La2Ni2SiP (P-6m2) / r2SCAN meta-GGA / average volume per atom 19.9 Å³ per atom
Ba2Zn3 (P-3m1, No. 164) / DFT (PBEsol) / c33 33.11 GPa / c44 3.82 GPa / ħω_p (directional average) 3.523 eV / bare in-plane plasma frequency ωp,ab 3.912 eV / directionally averaged resistivity–mean free path product 20.02 10⁻¹⁶ Ω m² / in-plane ρ0 × λ (⊥ c) 18.11 10⁻¹⁶ Ω m²
NaMgAgF6 (P312, No. 149) / HSE06 hybrid DFT / E_f -2.12 eV per atom
M-type LuTaO4 (C2/c), -0.5% uniaxial strain along [001] / PET-MAD-S 1.6 (machine-learned potential) / strain energy per atom 0.280 meV atom⁻¹ / applied uniaxial stress (σ > 0 for tension) -1.466 GPa
blue gold (AuIn2), +1% biaxial strain in (110), no Poisson relaxation / DFT-LDA / density of electronic states g(E) within roughly 0.2 eV on either side of the Fermi level 0.339 states/eV per atom / mean carrier speed at the Fermi energy 11.90 10⁵ m/s / strain energy per atom 2.385 meV atom⁻¹ / mean in-plane stress (negative in compression) 1.680 GPa
Ta3MoAu2 (Amm2) / r2SCAN meta-GGA / D_calc 16.63 g/cm^3 / ⟨dNN⟩ 2.793 angstrom / unit-cell parameter a 3.519 angstrom / length of lattice vector b 4.351 angstrom / c-axis lattice parameter 13.47 angstrom / Ta–neighbour distance averaged over the 12 closest atoms 2.923 angstrom
InGa2Al3As6 (Pmm2, No. 25) / AM05 (remark: doubtful: it includes the strain energy of another functional's geometry) / E_f -0.33 eV per atom
Zn3Al (Cmmm) / optPBE-vdW / average volume per atom 15.9 Å³ per atom
InAlPAs (P3m1, No. 156), -1.5% [1-100] uniaxial strain / DSH / theoretical min. direct gap 2.076 eV
YNiHgSi2 (I-4m2) / r2SCAN meta-GGA / E_f -0.41 eV per atom
Li3AuSe2 (R-3c, No. 167) / DFT (PBEsol) / c13 17.08 GPa / c33 124.5 GPa / c44 13.95 GPa / polycrystalline Poisson's ratio ν (Hill average) 0.294 / longitudinal sound velocity vl (polycrystalline) 3.219 km s⁻¹ / polycrystalline transverse sound velocity 1.739 km s⁻¹
AuCuIn2O4 (P-6m2), at 4 GPa / PBEsol+D3(BJ) / lowest ω_opt(Γ) (< 0 if imaginary) 19.68 1/cm